Computed values

1. MgAl₂Se₄ in I-42m, -1.5% isotropic strain within the (001) plane: DFT-LDA energy relative to the unstrained cell 3.088 meV/atom, mean in-plane stress, positive in tension -1.344 GPa
2. CaMnSi₂O₆ in R-3, ε = -3% along [11-20], all other strain components zero: rigid-ion Morse (force field) energy relative to the unstrained cell 7.686 meV/atom, uniaxial stress, positive in tension -6.820 GPa
3. MgScNO in P4/mmm, uniaxially strained by -1.2% along [001]: PET-MAD-S 1.6 (machine-learned potential) energy relative to the unstrained cell 1.560 meV/atom, uniaxial stress, positive in tension -3.943 GPa
4. γ-Si₃N₄ in Fd-3m, uniaxially strained by +2.4% along [001]: PET-OMAD-S (machine-learned potential) energy relative to the unstrained cell 6.169 meV/atom, uniaxial stress, positive in tension 9.933 GPa
5. FeNi₂Te₄ in C2/m, +1% isotropic strain within the (001) plane: CHGNet 0.3.0 (machine-learned potential) energy relative to the unstrained cell 0.887 meV/atom, mean in-plane stress, positive in tension 0.694 GPa
6. chalcopyrite CuBSe₂ in I-42d, uniaxially strained by +3% along [110]: r2SCAN meta-GGA energy relative to the unstrained cell 6.251 meV/atom, uniaxial stress, positive in tension 3.832 GPa
7. ZnGeN2 in R-3m, +2% biaxial strain in the (10-10) plane, other dimensions held: SevenNet-l3i5 (machine-learned potential) energy relative to the unstrained cell 11.06 meV/atom, mean in-plane stress, positive in tension 8.490 GPa
8. VPtGe in P2₁/m, under biaxial strain of +4.5% in the (100) plane, other dimensions fixed: PET-OMat-S (machine-learned potential) energy relative to the unstrained cell 62.40 meV/atom, mean in-plane stress, positive in tension 13.16 GPa
9. spinel ZnGa₂O₄ in Fd-3m, ε = +3% along [110], all other strain components zero: GFN1-xTB (tight binding) energy relative to the unstrained cell 4.498 meV/atom, uniaxial stress, positive in tension 3.928 GPa
10. CaMg₃Se₄ in Cm, uniaxially strained by -1.2% along [010]: r2SCAN meta-GGA energy relative to the unstrained cell 0.507 meV/atom, uniaxial stress, positive in tension -0.480 GPa
11. nine-layer rhombohedral BaRuO₃, [1-100]–[11-20] shear strain: +3.6%: PET-OMat-S (machine-learned potential) energy relative to the unstrained cell 2.617 meV/atom, shear stress 1.671 GPa
12. SrCaZnAs2 in Cmc21, +0.8% biaxial strain in the (100) plane: PET-OMAD-S (machine-learned potential) energy relative to the unstrained cell 0.772 meV/atom, mean in-plane stress, positive in tension 0.626 GPa
13. ScBiO₃ in Cc, +1.5% isotropic strain within the (001) plane: PET-OMAD-S (machine-learned potential) energy relative to the unstrained cell 2.547 meV/atom, mean in-plane stress, positive in tension 1.953 GPa
14. MgAl2O4 spinel in Fd-3m, -4.5% uniaxial strain along [111], other dimensions held: rigid-ion Morse (force field) energy relative to the unstrained cell 22.98 meV/atom, uniaxial stress, positive in tension -17.78 GPa
15. Sn₃S₂Se₄ in P3m1, uniaxially strained by +1% along [0001]: r2SCAN+D3(BJ) energy relative to the unstrained cell 0.195 meV/atom, uniaxial stress, positive in tension 0.247 GPa
16. KTaO₃ in Pm-3m, uniaxially strained by +1.2% along [001]: vdW-DF-C09 energy relative to the unstrained cell 2.363 meV/atom, uniaxial stress, positive in tension 4.905 GPa
17. Na₂TaBiO₆ in R3, -0.8% isotropic strain within the (0001) plane: r2SCAN meta-GGA energy relative to the unstrained cell 1.175 meV/atom, mean in-plane stress, positive in tension -1.914 GPa
18. BeZnGe₂As₄ in I-4, [100]–[001] shear strain: +6.75%: DFT (PBEsol) energy relative to the unstrained cell 17.39 meV/atom, shear stress 3.946 GPa
19. Al₃InS₆ in Cm, +3% isotropic strain within the (001) plane: r2SCAN+D4 energy relative to the unstrained cell 10.78 meV/atom, mean in-plane stress, positive in tension 2.192 GPa
20. rutile SnO₂, +2.4% isotropic strain within the (110) plane: DFT (PBEsol) energy relative to the unstrained cell 20.73 meV/atom, mean in-plane stress, positive in tension 10.78 GPa
21. Al₂Se₂Te in I4₁md, ε = -4.5% along [100], all other strain components zero: r2SCAN meta-GGA energy relative to the unstrained cell 12.41 meV/atom, uniaxial stress, positive in tension -3.176 GPa
22. CGe₂Si₅ in I-42m, [110]–[001] shear strain: +0.75%: PET-OMat-S+D3(BJ) (machine-learned potential) energy relative to the unstrained cell 0.272 meV/atom, shear stress 0.649 GPa
23. KSr₂O₆I in R-3, +0.75% isotropic strain within the (11-20) plane: DFT (PBEsol) energy relative to the unstrained cell 0.527 meV/atom, mean in-plane stress, positive in tension 0.728 GPa
24. MgHgZnCdTe₄ in Cm, under biaxial strain of -3% in the (010) plane, other dimensions fixed: r2SCAN meta-GGA energy relative to the unstrained cell 18.63 meV/atom, mean in-plane stress, positive in tension -3.164 GPa
25. LiAuH₂ in R-3m, ε = -3% along [11-20], all other strain components zero: DFT-LDA energy relative to the unstrained cell 2.558 meV/atom, uniaxial stress, positive in tension -2.505 GPa
26. In₄Al₂PSb₅ in P3m1, -3% isotropic strain within the (0001) plane: r2SCAN+SOC energy relative to the unstrained cell 19.73 meV/atom, mean in-plane stress, positive in tension -3.469 GPa
27. H₂HgNCl in Pmma, ε = +1% along [010], all other strain components zero: r2SCAN+rVV10 energy relative to the unstrained cell 0.138 meV/atom, uniaxial stress, positive in tension 0.464 GPa
28. TaNbSi₂C₄ in P3m1, -4.5% isotropic strain within the (10-10) plane: TM energy relative to the unstrained cell 70.89 meV/atom, mean in-plane stress, positive in tension -21.66 GPa
29. Cd₄SnSe₅ in I4/mmm, uniaxially strained by +1% along [110]: PET-MAD-S 1.6 (machine-learned potential) energy relative to the unstrained cell 0.585 meV/atom, uniaxial stress, positive in tension 0.814 GPa
30. BSe in R-3m, -2% biaxial strain in the (0001) plane: r2SCAN+rVV10 energy relative to the unstrained cell 12.40 meV/atom, mean in-plane stress, positive in tension -6.295 GPa
31. Al₃P₂As in P3m1, uniaxially strained by +1.5% along [1-100]: r2SCAN meta-GGA energy relative to the unstrained cell 1.942 meV/atom, uniaxial stress, positive in tension 1.964 GPa
32. Al₆Si₅ in R-3c, under biaxial strain of -2.4% in the (0001) plane, other dimensions fixed: r2SCAN meta-GGA energy relative to the unstrained cell 13.94 meV/atom, mean in-plane stress, positive in tension -5.057 GPa